DFT results

r2SCAN+rVV10 gives a surface W atom (bonded to 10 W, and to C of the adsorbate; level with the adsorbate-free surface's top heavy atom; one of 3 alike) beside the adsorbed product of the step AlMe* → Al* + Me* (earlier: AlMe3 monomer dissociates at its bond to Me, then the fragment gives Me to the face) on pristine tungsten (110) substrate (adsorbate coverage of 0.88 per nm²) (remark: the product may have lower forms) a minimum bond distance r_min(W–W) of 2.68 Å, a longest W–W bond length of 3.18 Å and a bond length between surface W and adsorbate C of 2.27 Å.

r²SCAN gives Ru substituting for W at the coincidence interface of tetragonal WSi2(110) with Ti-terminated TiN(111) (most stable site, one solute atom per 0.71 nm², matched at 4:9 surface cells, rotated by 0.2°, TiN strained by 1.2% and 0.4%) (remark: an idealized interface, with no sites tried inside the TiN) a nearest Si neighbor distance of the Ru solute of 2.39 Å, a nearest Ti neighbor distance of the Ru solute of 2.61 Å, a nearest W neighbor distance of the Ru solute of 3.03 Å, a Bader charge of the ruthenium solute of -1.11 e, a Hirshfeld spin moment of the Ru solute of 0.00 μB and a Voronoi atomic volume of segregated Ru of 13.3 Å^3.

r2SCAN+rVV10 predicts that WCl5 adsorbate on a clean InP(110) substrate (intact molecule, surface coverage 0.68 nm^-2) has a sum of the net atomic Bader charges over the adsorbate of -0.70 e, a VL shift upon adsorption of 0.54 eV and a magnitude of the net Hirshfeld spin moment on the adsorbate of 1.12 μB.

ωB97X-V gives the WH2(O)F2 + H2 → WH3(O)F + HF TS (protolysis, gas phase) (on the singlet potential energy surface) a d(W–F) of the breaking bond of 2.17 Å, a W-F Mayer bond order (breaking bond) of 0.42, a length of the breaking H–H bond of 1.03 Å, a Mayer bond order of the breaking H-H bond of 0.37, a distance between the W and H atoms of the bond being made of 1.84 Å and a W–H Mayer bond order (forming bond) of 0.56.

r2SCAN+rVV10 predicts that an adsorbed iron cluster of 2 atoms on clean GaN(10-10) (most stable structure located, not reacted with the substrate) (remark: this method missed its lab check) has an E_f/atom, referenced to the bulk metal of 1.72 eV and a per-atom atomisation energy of the adsorbed cluster into gas-phase atoms, leaving the clean slab of 3.17 eV.

r²SCAN predicts that La on a Hf site at the (-111) twin boundary of monoclinic HfO2 (Hf-site substitutional, d = 2.0 Å from the boundary plane, q = -1, 1 solute per 1.32 nm² of boundary area) (remark: not checked against measurements; no finite-size charge correction; the two grains differ in potential) has an impurity segregation energy with respect to a substitutional lattice site in bulk HfO2 (negative if bound) of -0.81 eV.

DD-PBE0 on HSE06 geometries predicts that Ga-site Au in monoclinic gallium sesquioxide (charge -1, spin 1/2, on the Ga site with 6 O at a mean 2.00 Å, about C1 symmetry, nucleus: Ga with 6 O at 1.94 to 2.10 Å, 3.16 Å from the atom with the most spin) (remark: the isotropic part lacks core polarization) has a Fermi contact term for ⁶⁹Ga of -20.1 MHz and an anisotropic part (A∥ − a_iso)/2 of the ⁶⁹Ga hyperfine interaction of -0.27 MHz.

GGA-PBEsol predicts that the band of the symmetric Si-C stretch of CH3 bonded to Si (one mode per cell) at the reacting site after the step O-H* + SiMe3(NEt2) → O-SiMe2(NEt2)* + CH4 on alpha-cristobalite SiO2 (101) surface carrying 4.9 × 10¹⁴ single silanols/cm² (lateral cell size 1.6 nm²) (remark: not checked against measurements; the product may have lower forms; less sure, as it couples to atoms that were held) has an IR intensity per cell with the field normal to the surface of 1.7 km/mol.

r2SCAN+rVV10 predicts that H-covered Ru(10-10) at a coverage of 4.4 H atoms/nm², starting from the clean surface (lateral cell area of 0.92 nm²) (remark: from a provisional projection; its electronic state is in doubt; r2SCAN+rVV10's magnetism here may be an artefact) has a mean ICOHP per H–Ru bond, added H with 2 Ru neighbours of -2.16 eV and a ⟨ICOBI⟩(H–Ru), added H, CN_Ru = 2 of 0.34.

r2SCAN ΔSCF gives an In atom (neighbours O at 2.12, 2.15, 2.19, 2.20 and 2.39 Å; H at 1.80 Å; nearest metal In at 3.27 Å; 1.8 Å from the defect) at interstitial H (charge -1; as H on metal; nearest metals In at 1.8 Å, In at 2.1 Å, In at 3.1 Å, Ga at 3.3 Å and Ga at 3.3 Å) in amorphous In-Ga-O with In:Ga = 1:1 (remark: not checked against measurements; a learned potential made the glass; usually not the lowest form at this charge; includes a lasting rearrangement of the glass; without the cell's charged background, about 0.2 eV higher per unit of positive charge) a ΔE_B(In 3d) with respect to the pristine-film In average of -0.37 eV.

r2SCAN+rVV10 predicts that an isolated W adatom on Cu(100) whose top layer contains Mg at a fraction of 1/4 (remark: this method missed its lab check on metal adatoms; the adatom is metastable, as it's lower once it enters or rearranges the surface; functionals disagree on its spin; the added element's arrangement is assumed) has an atomic adsorption energy with respect to the isolated atom (negative means binding) of -3.394 eV.

PBE0-D3(BJ)//ωB97X-D3(BJ) gives gaseous CoCl2(AsH3) (name: (arsine)dichlorocobalt) (remark: not checked against measurements) an electron affinity (adiabatic, anion in loosely held pieces) of 1.99 eV and a vertical detachment energy of the anion (weakly bound fragments) of 2.66 eV.